Formula	Space group	Functional	Result
Fe₄Hf₅Mn	No. 123	r2SCAN meta-GGA	formation enthalpy -0.1 eV per atom
La2CuAgSi2	P-6m2	r2SCAN meta-GGA	unscreened Drude ħω_p 2.08 eV; lowest principal unscreened plasma frequency 0.81 eV; first (lowest) plasmon energy 13.06 eV; solar absorptance at zero transmittance 51 %; visible light transmittance of a 10 nm film 35 %; width of the energy range where the principal components of Re ε differ in sign 0.04 eV
UO2Br2	Pnma	r2SCAN shifted to the HSE06 gap+SOC	computed absorption onset energy minus bandgap 0.00 eV; photon energy hν at the 10 per micron onset of direct absorption 2.38 eV; linear absorption coefficient (direct transitions, 589 nm) 0.00 per μm; ideal solar conversion efficiency of a 0.5 micron thick PV cell without phonon-assisted absorption 16.4 %
NP₃V₅	No. 193	r2SCAN meta-GGA	slope of ln(magnetic moment) vs. ln(volume) 10.9; B 198 GPa